Computed values

compound; space group; theory; formation energy [eV per atom]; measured
MoV₂O₆; C2/m, #12; r2SCAN+U; -2.31; -
spinel CoFe2O4; Fd-3m; r2SCAN+rVV10; -1.55; formation enthalpy = -1088.7 kJ/mol, or -1.6119 eV/atom (cubic, 298 K)
TiUO₄; C2/c, #15; DFT (r2SCAN); -3.46; -
Bi₂GeO₄F₂; I4/mmm, #139; DFT-PBE; -1.56; -
Mn₂KF₆; Fd3̄m, #227; DFT-PBE; -2.52; -
Hf3Zr2Ge3; P63/mcm; DFT (r2SCAN); -0.78; -
ordered K₀.₅Li₀.₅ZnP; P3̄m1, #164; DFT (r2SCAN); -0.58; -
ZrIBr; R3̄, #148; r2SCAN+rVV10; -1.21; -
AlOs₂; I4/mmm, #139; DFT (r2SCAN); -0.15; -
TiAsTe; Immm, #71; DFT (r2SCAN); -0.76; -
Ga₄Co₄Ge; R3̄m, #166; DFT (r2SCAN); -0.14; -
V3B4P; P-6m2; DFT-PBE; -0.80; -